DFT results

Q: What does PW91 give for rock-salt titanium monocarbide?
A: The near-Fermi-level density of states (DOS, window half-width ≈ 0.2 eV) is 0.150 states/eV per atom and the average Fermi velocity is 5.668 10⁵ m/s.

Task: estimate the DFT (PBEsol) result for Ba₃C (space group P6₃/mcm) (lattice parameters set to Ba₃N values).
Answer: near-Fermi-level density of states (DOS, window half-width ≈ 0.2 eV) 0.875 states/eV per atom

Q: What does rev-vdW-DF2 give for hcp strontium (space group P6₃/mmc)?
A: The near-Fermi-level density of states (DOS, window half-width ≈ 0.2 eV) is 1.173 states/eV per atom and the average Fermi velocity is 3.107 10⁵ m/s.

Q: What does r2SCAN meta-GGA give for LiPt6Cd (space group P4/mmm)?
A: The near-Fermi-level density of states (DOS, window half-width ≈ 0.2 eV) is 0.703 states/eV per atom.